First-principles data

1. MgZnO2:Ce (space group Pmc2₁) with Ce substituting 12.5% of Zn, [Ce_Zn] = 2.6×10²¹ cm⁻³, non-SOC calculation, ordered alloy host at its undoped r2SCAN lattice constants, periodic neutral impurity array: LAK on r2SCAN geometries (remark: not checked against measurements) mean energy of the third-lowest majority-spin Ce f level in the conduction band (above the valence band edge) 5.63 eV, bottom of the third-lowest majority-spin Ce f level in the conduction band (above the valence band edge) 4.87 eV, top of the third-lowest majority-spin Ce f level in the conduction band (above the valence band edge) 7.28 eV, filling of the third-lowest majority-spin Ce f level in the conduction band 0.0 %, share on Ce of the third-lowest majority-spin Ce f level in the conduction band 84 %